Calculated properties

According to optB88-vdW//rev-vdW-DF2, CHCCH(O)CHCCH* on Rh(100) (remark: the same calculation in rev-vdW-DF2 missed its lab check) has a formation energy E_f with respect to gaseous CH₄, H₂O and H₂ of 5.88 eV.